Simulation summary

1. CuAgCdSiS2Te2 (C2): DFT-HSE06 E_mix (ref. Cu2CdSiS2Te2 and Ag2CdSiS2Te2, both Fmm2) 0.707 meV atom⁻¹
2. Cu3AgCd2Si2S4Te4 (C2): DFT-HSE06 E_mix (ref. Cu2CdSiS2Te2 and Ag2CdSiS2Te2, both Fmm2) 4.215 meV atom⁻¹
3. CuAg3Cd2Si2S4Te4 (C2): DFT-PBEsol E_mix (ref. Cu2CdSiS2Te2 and Ag2CdSiS2Te2, both Fmm2) 3.083 meV atom⁻¹